First-principles data

Formula, Symmetry, System, Method, Remark, Result
La3N2S, P-3m1, "neutral N vacancy, 24-atom cell", DFT (LDA), -, DOS near E_F (about ±0.4 eV) 0.381 states/eV per atom
monoclinic CdZn3Y2Mg, Cm, -, DFT (r2SCAN), -, DOS near E_F (about ±0.4 eV) 0.552 states/eV per atom; Hill-averaged shear modulus G_H 34.04 GPa; VRH-averaged elastic modulus E 87.19 GPa; MgY2Zn4–MgY2Cd4 mixing energy (C2/m endmembers as reference) 24.55 meV per atom; Hill-averaged Poisson ratio 0.281; isotropic aggregate V_P 4.399 km s⁻¹
hexagonal ordered Hf0.5Zr0.5As0.5P0.5, P-6m2, "S-on-P substitution (SP), 1 in 8", hybrid DFT (HSE06), -, DOS near E_F (about ±0.4 eV) 0.234 states/eV per atom
orthorhombic NiYGe, Pnma, "Ta-on-Y substitution (TaY), 1 in 8", SCAN+rVV10, -, DOS near E_F (about ±0.4 eV) 0.506 states/eV per atom
LaZnSi, F222, -, DFT (r2SCAN), -, DOS near E_F (about ±0.4 eV) 0.511 states/eV per atom; Hill-averaged shear modulus G_H 58.50 GPa; VRH-averaged elastic modulus E 140.7 GPa; C11 142.2 GPa; C12 48.38 GPa; C13 37.73 GPa
rhombohedral PdTe (palladium monotelluride), R-3m, "Se-on-Te substitution (SeTe), 1 in 14", DFT (LDA), -, DOS near E_F (about ±0.4 eV) 0.514 states/eV per atom
Ni4AuGa3, P4/mmm, "neutral Ni vacancy, 32-atom cell", DFT (PBEsol), -, DOS near E_F (about ±0.4 eV) 0.486 states/eV per atom
spinel CdIn2Se4, Fd-3m, "neutral In-on-Cd antisite, 28-atom cell", DFT (PBEsol), -, DOS near E_F (about ±0.4 eV) 0.143 states/eV per atom
Hf4GeSi, I422, "neutral Ge-on-Si antisite, 24-atom cell", DFT (PBEsol), -, DOS near E_F (about ±0.4 eV) 0.454 states/eV per atom
rhombohedral Ca2N (calcium subnitride), R-3m, "P-on-N substitution (PN), 1 in 16", DFT (r2SCAN), -, DOS near E_F (about ±0.4 eV) 0.281 states/eV per atom
orthorhombic NiTiSc, Pnma, "Zr-on-Sc substitution (ZrSc), 1 in 8", vdW-DF-cx, -, DOS near E_F (about ±0.4 eV) 0.863 states/eV per atom
monoclinic Sn2CuAg8, C2/m, -, SG4, -, DOS near E_F (about ±0.4 eV) 0.286 states/eV per atom
monoclinic InSc4S2, P21/m, "Se-on-S substitution (SeS), 1 in 8", DFT (PBEsol), -, DOS near E_F (about ±0.4 eV) 0.642 states/eV per atom
monoclinic RuTa3Se8, Cm, "neutral Ru antisite on the Se site (RuSe) (site 1 of 4), 24-atom cell", DFT (r2SCAN), -, DOS near E_F (about ±0.4 eV) 0.524 states/eV per atom
orthorhombic Ni2PtMn2Pd2, Amm2, -, DFT (PBEsol), not the ground state, DOS near E_F (about ±0.4 eV) 1.129 states/eV per atom; near-E_F spin polarization -15.27 %; maximum atom-resolved spin moment 3.792 Bohr magnetons; Pd2Pt3Ni2–Pd2Mn3Ni2 mixing energy (I4mm endmembers as reference) -98.04 meV per atom
tetragonal ZnCo2Zr, P4/mmm, -, hybrid DFT (HSE06), -, DOS near E_F (about ±0.4 eV) 0.200 states/eV per atom